Crystal & Symmetry & Case & Functional & Remark & Formation energy [eV] \\
\hline
MgCu5Ga2 & P4/mmm & neutral Cu-on-Ga antisite (8-fold site), 32-atom cell, from the pure elements & HSE06 hybrid DFT & doubtful: it includes the strain energy of another functional's geometry & 0.63 \\